Crystal & Space group & System & Theory & Remark & Result \\
\hline
AlN3Y4 & P6_3/mmc & - & r2SCAN meta-GGA & - & shear modulus 83 GPa; Young's modulus 202 GPa \\
Rh4Sb3Te5 & R3 & - & r2SCAN meta-GGA & - & net moment 0.0 μB per atom \\
Al2GdPt & Cmcm & - & r2SCAN meta-GGA & - & energy of formation -1.0 eV per atom \\
Cu5Pd5Sm2 & Cmmm & - & r2SCAN meta-GGA & 4f levels left out & computed band gap 0.0 eV \\
hexagonal cadmium(II) telluride & - & - & HSE06 with spin-orbit coupling where it matters, at 300 K & - & density-of-states mass of the holes in HSE06 0.57 mₑ \\
Ag2SSnTe3Zn & Cm & - & HSEsol & - & volume 29 Å³ per atom \\
AlNaNi2 & P6_3/mmc & - & r2SCAN meta-GGA & - & density 3.76 g/cm³; energy above competing phases 401 meV/atom; cohesive energy 3.48 eV/atom; states at Fermi level 0.56 per eV per atom \\
CaPtSi & P2_13 & (201)-oriented surface & r2SCAN meta-GGA & - & surface energy 1.2 J/m² \\